compound  system  theory  remark  result
cleavage of the Si-O bond in the hydrogen silsesquioxane model cluster SiH2(OH)-OSiH3 by aqueous OH⁻  3 added explicit waters, c(etchant) = 1 mol/L, along the associative path  ωB97M-V/SMD//B3LYP-D4  this method missed its lab check  ΔG‡ at 25 °C (maximum rise in G from the reactants or any prior minimum) 48.8 kJ/mol; lg(k/s⁻¹) per bond from Eyring theory at 25 °C and c(etchant) = 1 mol/L 4.2; per-bond log_10(k_TST/L mol⁻¹ s⁻¹) at 25 °C in the dilute limit 6.7
Cu(100) (clean surface)  reaction HfCl4 → HfCl3* + Cl* at a full inhibitor layer of aniline (bound by aniline → C6H6N* + ½ H2; 3.9 per nm²), less one molecule per cell,, simulation cell cross-section 1.01 nm²  rev-vdW-DF2//r²SCAN+rVV10  not checked against measurements  apparent barrier (transition state vs. separated reactants) -0.92 eV; surface reaction barrier starting from the adsorbed state 0.59 eV; ΔE_TS = E_TS(with inhibitor) − E_TS(without inhibitor), best site on each surface -0.12 eV; reaction energy with the products still adsorbed, referenced to the separated reactants -1.01 eV
aqueous conversion of [MoF4(OH)2]²⁻ (octahedral, triplet) to [MoOF4(H2O)]²⁻ (octahedral, singlet)  stoichiometry completed with H₂O(l)  PBE0-D3(BJ)/SMD//B3LYP-D4 with no outer waters  not checked against measurements  standard Gibbs energy change at 25 °C 90.2 kJ/mol
amorphous In-Ga-Zn oxide (In:Ga:Zn = 3:1:2)  Zn atom (bonded to 4 O at 1.89 to 2.08 Å), defect-free, quenched sample 1  r²SCAN with semicore states  such values missed their lab check; a learned potential made the glass  ⁶⁷Zn quadrupole coupling constant (C_Q) -27.2 MHz
the gas-phase dissociative ionization e⁻ + InMeBr → InMe + Br⁺ + 2 e⁻  -  PBE0-D3(BJ)//ωB97X-D3(BJ)  not checked against measurements  thermochemical threshold E_th(0 K) 14.11 eV
β-Si3N4(0001) with 6.0 OH/nm² and 6.0 NH/nm²  reaction O-H* + HfCp(OMe)3 → O-Hf(OMe)3* + CpH (HfCp(OMe)3 = (cyclopentadienyl)trimethoxohafnium), simulation cell cross-section 1.50 nm²  r²SCAN+rVV10  the slab has a lower form  Hf–O bond length of the newly formed bond in the product 1.96 Å
adsorbed N2H4 on W(110)  -  rev-vdW-DF2  -  shortest N–W bond length between adsorbate and surface 2.29 Å; d(N–H) in the adsorbate 1.03 Å; N–N bond length in the adsorbate 1.47 Å
Sn-doped rutile TiO2 (1 Sn replacing Ti in 8 formula units)  C2/m phase in a (110) film, misfit strain u_m = -2%, referred to ideal rutile axes a ≤ b  DFT-PBEsol  the same calculation in PBEsol on the r2SCAN+rVV10 structure missed its lab check  ion-clamped dielectric constant in the a direction 6.51; relative permittivity at optical frequencies for E ∥ b 6.51; optical-frequency dielectric constant for E ∥ c 7.75